Computed values

crystal; space group; case; method; remark; result
amorphous multicomponent oxide with In, Ga and Zn cations in a mole ratio of 1:4:1; -; "O atom (bonded to 3 Ga; 2.95 Å from the defect) at an O vacancy holding one H (charge -1; as H on metal; the missing O was bonded to 3 Ga; nearest metals Ga at 1.8 Å, Ga at 2.0 Å, Ga at 2.3 Å, In at 2.8 Å and Ga at 2.9 Å)"; HSE06 on r2SCAN geometries; "such values missed their lab check; a learned potential made the glass; metals trap two of the electrons, and in HSE06 such forms are almost never as stable as charge +1; includes a lasting rearrangement of the glass"; quadrupole coupling C_Q of ¹⁷O 5.87 MHz
freestanding (101)-oriented rutile TiO₂ (P42/mnm) film 6 cation layers thick; -; uncovered surfaces; r2SCAN+rVV10; not checked against measurements; "mean cation Bader charge in cation layer 1 (counted from the surface, mean of both faces) 2.29 e; mean cation Bader charge in cation layer 2 (counted from the surface, mean of both faces) 2.35 e; mean cation Bader charge in cation layer 3 (counted from the surface, mean of both faces) 2.36 e"
α-quartz SiO2; P3221; B on Si's site next to B on Si's site, charge -1, spin 1/2, about C1 symmetry, nucleus: Si with 4 O at 1.60 to 1.63 Å, 3.81 Å from the atom with the most spin; HSE; -; "net spin on the atom (in its Voronoi cell) 0.001 electrons; net p spin on the atom (in its PAW sphere) 0.001 electrons; net d spin on the atom (in its PAW sphere) 0.001 electrons"
isolated Sc⁰–Sb⁰ atom pair; -; lowest state found, referenced to the free atoms; scalar-relativistic LDA; not checked against measurements; "interaction energy (2 Å apart) -0.732 eV; interaction energy (2.2 Å apart) -2.823 eV; interaction energy (2.4 Å apart) -3.478 eV"